With hybrid DFT (HSE06), we obtain for Bi on Y's site in cubic Y2O3 [Ia-3] (charge -3, spin 1/2, on the Y site with 6 O at a mean 2.28 Å, about C1 symmetry, nucleus: Bi with 2 O at 2.36 to 2.41 Å, part of the defect and with the most spin) (remark: this charge is never the stable one; the isotropic part lacks core polarization) a ²⁰⁹Bi hyperfine coupling, principal component smallest in absolute value of -117 MHz, a ²⁰⁹Bi hyperfine coupling, principal component of middle absolute value of -1972 MHz and a ²⁰⁹Bi hyperfine coupling, principal component largest in absolute value of -2006 MHz.